DFT results

Formula & Symmetry & Case & Functional & Result \\
\hline
Tl2MgO4 & P4122 & gap: HSE06, wavelength: 808, thickness: 500 & r2SCAN with independent particles and HSE06's gap & spread of the onset of absorption between polarisations 0.02 eV; absorption coefficient at 808 nm 0.53 per μm; limiting solar efficiency of a film 500 nm thick 22.2 %; electronic permittivity by independent particles 5.52 \\
KSc$_{2}$InSe$_{4}$ & P2/m & gap: HSE06, wavelength: 589, thickness: 500 & r2SCAN with independent particles and HSE06's gap & spread of the onset of absorption between polarisations 0.84 eV; absorption coefficient at 589 nm 1.50 per μm; limiting solar efficiency of a film 500 nm thick 17.0 %; electronic permittivity by independent particles 7.95 \\
Si$_{6}$C$_{8}$N$_{3}$F$_{15}$ & P3 & gap: own, wavelength: 589, thickness: 500 & r2SCAN+rVV10 with independent particles and r2SCAN+rVV10's gap & spread of the onset of absorption between polarisations 4.01 eV; absorption coefficient at 589 nm 6.42 per μm; limiting solar efficiency of a film 500 nm thick 1.0 %; electronic permittivity by independent particles 13.34 \\
ordered Ga$_{2}$Se$_{0.5}$S$_{2.5}$ & Pmm2 & gap: HSE06, wavelength: 589, thickness: 500 & r2SCAN+rVV10 with independent particles and HSE06's gap & spread of the onset of absorption between polarisations 1.37 eV; absorption coefficient at 589 nm 0.35 per μm; limiting solar efficiency of a film 500 nm thick 11.3 %; electronic permittivity by independent particles 5.86 \\
La4Sn2BrCl3 & P3m1 & gap: HSE06, wavelength: 589, thickness: 500 & r2SCAN+rVV10 with independent particles and HSE06's gap & spread of the onset of absorption between polarisations 0.34 eV; absorption coefficient at 589 nm 30.33 per μm; limiting solar efficiency of a film 500 nm thick 9.4 %; electronic permittivity by independent particles 11.47 \\
Li$_{2}$In$_{2}$GeSe$_{6}$ & Cc & gap: G0W0, wavelength: 589, thickness: 500 & r2SCAN+rVV10 with independent particles and G0W0's gap & spread of the onset of absorption between polarisations 0.13 eV; absorption coefficient at 589 nm 0.00 per μm; limiting solar efficiency of a film 500 nm thick 2.8 %; electronic permittivity by independent particles 5.59 \\
KCoO$_{2}$ & I$\bar{4}$2d & gap: HSE06, wavelength: 589, thickness: 500 & r2SCAN+U with independent particles and HSE06's gap & spread of the onset of absorption between polarisations 0.13 eV; absorption coefficient at 589 nm 0.00 per μm; limiting solar efficiency of a film 500 nm thick 6.8 %; electronic permittivity by independent particles 3.97; Abbe number 8.0 \\
hexagonal Na3P & P63/mmc & gap: HSE06, wavelength: 589, thickness: 500 & r2SCAN with independent particles and HSE06's gap & spread of the onset of absorption between polarisations 0.20 eV; absorption coefficient at 589 nm 7.09 per μm; limiting solar efficiency of a film 500 nm thick 30.9 %; electronic permittivity by independent particles 6.43 \\
NaInAl$_{2}$S$_{4}$ & P4/mcc & gap: HSE06, wavelength: 589, thickness: 500 & r2SCAN with independent particles and HSE06's gap & spread of the onset of absorption between polarisations 2.10 eV; limiting solar efficiency of a film 500 nm thick 30.8 %; electronic permittivity by independent particles 7.56 \\
NaSrP & P$\bar{6}$2m & gap: HSE06, wavelength: 589, thickness: 500 & r2SCAN with independent particles and HSE06's gap & spread of the onset of absorption between polarisations 0.42 eV; absorption coefficient at 589 nm 1.65 per μm; limiting solar efficiency of a film 500 nm thick 20.8 %; electronic permittivity by independent particles 6.80 \\
K$_{2}$CuAuBr$_{6}$ & P2$_{1}$/c & gap: HSE06, wavelength: 1550, thickness: 500 & r2SCAN+rVV10 with independent particles and HSE06's gap & spread of the onset of absorption between polarisations 0.48 eV; limiting solar efficiency of a film 500 nm thick 21.3 %; electronic permittivity by independent particles 11.44 \\
K$_{2}$MgCdBr$_{6}$ & Pmn2$_{1}$ & gap: G0W0, wavelength: 589, thickness: 500 & r2SCAN with independent particles and G0W0's gap & spread of the onset of absorption between polarisations 0.29 eV; absorption coefficient at 589 nm 0.00 per μm; electronic permittivity by independent particles 3.02; Abbe number 44.0 \\
TiP$_{2}$O$_{6}$ & R$\bar{3}$ & gap: G0W0, wavelength: 589, thickness: 500 & r2SCAN+rVV10 with independent particles and G0W0's gap & spread of the onset of absorption between polarisations 0.15 eV; absorption coefficient at 589 nm 0.00 per μm; electronic permittivity by independent particles 3.41; Abbe number 29.9 \\
RbNaCu$_{6}$S$_{4}$ & P$\bar{1}$ & gap: HSE06, wavelength: 589, thickness: 500 & r2SCAN with independent particles and HSE06's gap & spread of the onset of absorption between polarisations 0.43 eV; absorption coefficient at 589 nm 2.10 per μm; limiting solar efficiency of a film 500 nm thick 26.9 %; electronic permittivity by independent particles 6.93 \\
K4BeP2 & R-3m & gap: HSE06, wavelength: 589, thickness: 500 & r2SCAN with independent particles and HSE06's gap & spread of the onset of absorption between polarisations 0.10 eV; absorption coefficient at 589 nm 0.08 per μm; limiting solar efficiency of a film 500 nm thick 9.3 %; electronic permittivity by independent particles 4.47 \\
Bi$_{2}$CdS$_{4}$ & C2/m & gap: own, wavelength: 589, thickness: 500 & r2SCAN+rVV10 with independent particles and r2SCAN+rVV10's gap & spread of the onset of absorption between polarisations 0.32 eV; absorption coefficient at 589 nm 2.90 per μm; limiting solar efficiency of a film 500 nm thick 20.2 %; electronic permittivity by independent particles 11.08 \\
BaSrAsI & R3m & gap: G0W0, wavelength: 450, thickness: 500 & r2SCAN with independent particles and G0W0's gap & spread of the onset of absorption between polarisations 0.11 eV; absorption coefficient at 450 nm 3.97 per μm; limiting solar efficiency of a film 500 nm thick 9.4 %; electronic permittivity by independent particles 5.07 \\
K$_{13}$Fe$_{4}$O$_{17}$ & P$\bar{1}$ & gap: HSE06, wavelength: 589, thickness: 500 & r2SCAN+U with independent particles and HSE06's gap & spread of the onset of absorption between polarisations 0.05 eV; absorption coefficient at 589 nm 4.12 per μm; limiting solar efficiency of a film 500 nm thick 20.9 %; electronic permittivity by independent particles 3.32 \\
K2Ga2GeAs4 & Ibam & gap: HSE06, wavelength: 808, thickness: 500 & r2SCAN with independent particles and HSE06's gap & spread of the onset of absorption between polarisations 0.18 eV; absorption coefficient at 808 nm 0.03 per μm; limiting solar efficiency of a film 500 nm thick 12.1 %; electronic permittivity by independent particles 8.35 \\
ordered Ba$_{0.8}$Ca$_{0.2}$S & R$\bar{3}$m & gap: HSE06, wavelength: 589, thickness: 500 & r2SCAN+rVV10 with independent particles and HSE06's gap & spread of the onset of absorption between polarisations 0.00 eV; absorption coefficient at 589 nm 0.00 per μm; limiting solar efficiency of a film 500 nm thick 2.0 %; electronic permittivity by independent particles 4.48; Abbe number 14.6 \\
chalcopyrite InGaP2 & I-42d & gap: HSE06, wavelength: 589, thickness: 500 & r2SCAN+rVV10 with independent particles and HSE06's gap & spread of the onset of absorption between polarisations 0.02 eV; absorption coefficient at 589 nm 1.25 per μm; limiting solar efficiency of a film 500 nm thick 19.8 %; electronic permittivity by independent particles 9.08 \\
Ba$_{3}$TaVO$_{8}$ & P$\bar{3}$ & gap: HSE06, wavelength: 589, thickness: 500 & r2SCAN with independent particles and HSE06's gap & spread of the onset of absorption between polarisations 0.04 eV; absorption coefficient at 589 nm 0.00 per μm; limiting solar efficiency of a film 500 nm thick 0.0 %; electronic permittivity by independent particles 4.01; Abbe number 32.3 \\
Ca3In2As4 & Pnnm & gap: G0W0, wavelength: 589, thickness: 500 & r2SCAN with independent particles and G0W0's gap & spread of the onset of absorption between polarisations 0.22 eV; absorption coefficient at 589 nm 4.53 per μm; limiting solar efficiency of a film 500 nm thick 28.3 %; electronic permittivity by independent particles 9.77 \\
NaSH & P2$_{1}$/m & gap: G0W0, wavelength: 589, thickness: 500 & r2SCAN with independent particles and G0W0's gap & spread of the onset of absorption between polarisations 0.94 eV; absorption coefficient at 589 nm 0.00 per μm; electronic permittivity by independent particles 2.94; Abbe number 37.3 \\